Computed values

Task: estimate the PBEsol+DMFT result for PdNi$_3$S$_4$ [No. 215].
Answer: maximum dynamically screened moment of a d shell in the paramagnetic state 0.151 Bohr magnetons, largest instantaneous d-electron local moment 1.105 Bohr magnetons and quasiparticle mass enhancement 1.329

Q: What does PBEsol+DMFT give for Ni3Zn [I4/mmm]?
A: The maximum dynamically screened moment of a d shell in the paramagnetic state is 0.220 Bohr magnetons, the largest instantaneous d-electron local moment is 0.995 Bohr magnetons and the quasiparticle mass enhancement is 1.949.

Q: What does PBEsol+DMFT give for CrWN$_2$ [No. 8] ((001) in-plane biaxial strain of -2.25%)?
A: The maximum dynamically screened moment of a d shell in the paramagnetic state is 1.887 Bohr magnetons and the largest instantaneous d-electron local moment is 2.511 Bohr magnetons.

Q: What does PBEsol+DMFT give for Ti$_3$Co$_3$RhAl [No. 20]?
A: The maximum dynamically screened moment of a d shell in the paramagnetic state is 0.517 Bohr magnetons, the largest instantaneous d-electron local moment is 1.595 Bohr magnetons and the quasiparticle mass enhancement is 1.665.

Q: What does PBEsol+DMFT give for YRh$_2$GaGe [No. 129]?
A: The maximum dynamically screened moment of a d shell in the paramagnetic state is 0.042 Bohr magnetons, the largest instantaneous d-electron local moment is 1.190 Bohr magnetons and the quasiparticle mass enhancement is 1.043.

Task: estimate the PBEsol+DMFT result for BaMoSe$_3$ [No. 194].
Answer: maximum dynamically screened moment of a d shell in the paramagnetic state 1.294 Bohr magnetons, largest instantaneous d-electron local moment 2.115 Bohr magnetons and quasiparticle mass enhancement 2.779

Task: estimate the PBEsol+DMFT result for PdPtZnTe$_6$ [No. 149].
Answer: maximum dynamically screened moment of a d shell in the paramagnetic state 0.040 Bohr magnetons, largest instantaneous d-electron local moment 0.806 Bohr magnetons and quasiparticle mass enhancement 1.009

Task: estimate the PBEsol+DMFT result for B20 chromium monosilicide ((110) in-plane biaxial strain of -1.5%).
Answer: maximum dynamically screened moment of a d shell in the paramagnetic state 0.543 Bohr magnetons, largest instantaneous d-electron local moment 1.998 Bohr magnetons and quasiparticle mass enhancement 1.518

Q: What does PBEsol+DMFT give for Mn$_3$Co$_4$ [No. 107]?
A: The maximum dynamically screened moment of a d shell in the paramagnetic state is 3.641 Bohr magnetons and the largest instantaneous d-electron local moment is 3.784 Bohr magnetons.

Task: estimate the PBEsol+DMFT result for Sr$_2$RuMnO$_6$ [No. 124].
Answer: maximum dynamically screened moment of a d shell in the paramagnetic state 2.938 Bohr magnetons and largest instantaneous d-electron local moment 3.141 Bohr magnetons

Task: estimate the PBEsol+DMFT result for tetragonal H$_{2}$Mn [I4/mmm, No. 139] (remark: not the ground state).
Answer: maximum dynamically screened moment of a d shell in the paramagnetic state 1.985 Bohr magnetons and largest instantaneous d-electron local moment 2.624 Bohr magnetons

Q: What does PBEsol+DMFT give for trirutile WV$_2$O$_6$ (uniaxial strain ε = -0.75% along [100])?
A: The maximum dynamically screened moment of a d shell in the paramagnetic state is 1.908 Bohr magnetons and the largest instantaneous d-electron local moment is 2.152 Bohr magnetons.

Task: estimate the PBEsol+DMFT result for MnPt$_2$Co$_3$ [No. 12] (uniaxial strain ε = +1.5% along [010]).
Answer: maximum dynamically screened moment of a d shell in the paramagnetic state 3.260 Bohr magnetons and largest instantaneous d-electron local moment 3.506 Bohr magnetons

Task: estimate the PBEsol+DMFT result for BaMn$_2$PSb [No. 107].
Answer: maximum dynamically screened moment of a d shell in the paramagnetic state 2.199 Bohr magnetons and largest instantaneous d-electron local moment 2.781 Bohr magnetons

Task: estimate the PBEsol+DMFT result for Mn$_4$GaGe$_3$ [No. 146] ((10$\bar{1}$0) in-plane biaxial strain of +3.6%).
Answer: maximum dynamically screened moment of a d shell in the paramagnetic state 1.871 Bohr magnetons and largest instantaneous d-electron local moment 2.604 Bohr magnetons

Q: What does PBEsol+DMFT give for Ni$_8$PdAu$_3$ [No. 187]?
A: The maximum dynamically screened moment of a d shell in the paramagnetic state is 0.593 Bohr magnetons, the largest instantaneous d-electron local moment is 1.051 Bohr magnetons and the quasiparticle mass enhancement is 3.187.

Task: estimate the PBEsol+DMFT result for Ni4AgSn2Sb [I4/mmm].
Answer: maximum dynamically screened moment of a d shell in the paramagnetic state 0.063 Bohr magnetons, largest instantaneous d-electron local moment 0.942 Bohr magnetons and quasiparticle mass enhancement 1.236

Task: estimate the PBEsol+DMFT result for TiWAl$_{10}$ [No. 149].
Answer: maximum dynamically screened moment of a d shell in the paramagnetic state 0.407 Bohr magnetons, largest instantaneous d-electron local moment 1.694 Bohr magnetons and quasiparticle mass enhancement 1.173

Task: estimate the PBEsol+DMFT result for diiron silicide (Fe$_2$Si) [No. 164] ((0001)-plane biaxial strain: +1%, cell clamped out of plane).
Answer: maximum dynamically screened moment of a d shell in the paramagnetic state 2.321 Bohr magnetons and largest instantaneous d-electron local moment 2.587 Bohr magnetons

Task: estimate the PBEsol+DMFT result for Fe3GaZn2 [P4/mmm].
Answer: maximum dynamically screened moment of a d shell in the paramagnetic state 1.836 Bohr magnetons, largest instantaneous d-electron local moment 2.270 Bohr magnetons and quasiparticle mass enhancement 3.907

Task: estimate the PBEsol+DMFT result for Na$_2$VS$_2$F [No. 12] ([010]–[100] shear strain: +1.12%).
Answer: maximum dynamically screened moment of a d shell in the paramagnetic state 1.696 Bohr magnetons, largest instantaneous d-electron local moment 2.295 Bohr magnetons and quasiparticle mass enhancement 3.180

Q: What does PBEsol+DMFT give for FeCo$_4$Pt [No. 216]?
A: The maximum dynamically screened moment of a d shell in the paramagnetic state is 2.588 Bohr magnetons and the largest instantaneous d-electron local moment is 2.817 Bohr magnetons.

Task: estimate the PBEsol+DMFT result for TiZrVTe$_6$ [No. 8].
Answer: maximum dynamically screened moment of a d shell in the paramagnetic state 1.805 Bohr magnetons, largest instantaneous d-electron local moment 2.427 Bohr magnetons and quasiparticle mass enhancement 2.520

Q: What does PBEsol+DMFT give for cupric oxide (CuO) [No. 131] ((110)-plane biaxial strain: +2.25%, cell clamped out of plane)?
A: The maximum dynamically screened moment of a d shell in the paramagnetic state is 0.843 Bohr magnetons and the largest instantaneous d-electron local moment is 0.942 Bohr magnetons.

Task: estimate the PBEsol+DMFT result for FeCoPtNi [Pmmm].
Answer: maximum dynamically screened moment of a d shell in the paramagnetic state 2.513 Bohr magnetons and largest instantaneous d-electron local moment 2.758 Bohr magnetons

Q: What does PBEsol+DMFT give for Ni2AuZn [I4/mmm] (-2.25% biaxial strain in the (001) plane, other dimensions held)?
A: The maximum dynamically screened moment of a d shell in the paramagnetic state is 0.166 Bohr magnetons, the largest instantaneous d-electron local moment is 0.958 Bohr magnetons and the quasiparticle mass enhancement is 1.725.

Task: estimate the PBEsol+DMFT result for La$_2$MnAlO$_6$ [No. 148].
Answer: maximum dynamically screened moment of a d shell in the paramagnetic state 3.847 Bohr magnetons and largest instantaneous d-electron local moment 3.926 Bohr magnetons

Q: What does PBEsol+DMFT give for HfTi2Cr2N5 [R3m] (-3.6% biaxial strain in the (10-10) plane)?
A: The maximum dynamically screened moment of a d shell in the paramagnetic state is 2.005 Bohr magnetons and the largest instantaneous d-electron local moment is 2.505 Bohr magnetons.

Task: estimate the PBEsol+DMFT result for CuCdF$_5$ [No. 12].
Answer: maximum dynamically screened moment of a d shell in the paramagnetic state 1.817 Bohr magnetons and largest instantaneous d-electron local moment 1.860 Bohr magnetons

Task: estimate the PBEsol+DMFT result for CoNiK2H6 [#164].
Answer: maximum dynamically screened moment of a d shell in the paramagnetic state 0.662 Bohr magnetons and largest instantaneous d-electron local moment 1.219 Bohr magnetons

Task: estimate the PBEsol+DMFT result for MnFe$_3$Si$_4$ [No. 146] ((0001) in-plane biaxial strain of -1.6%).
Answer: maximum dynamically screened moment of a d shell in the paramagnetic state 0.544 Bohr magnetons, largest instantaneous d-electron local moment 1.872 Bohr magnetons and quasiparticle mass enhancement 1.467

Task: estimate the PBEsol+DMFT result for Au$_2$MnF$_6$ [No. 12].
Answer: maximum dynamically screened moment of a d shell in the paramagnetic state 3.813 Bohr magnetons and largest instantaneous d-electron local moment 3.886 Bohr magnetons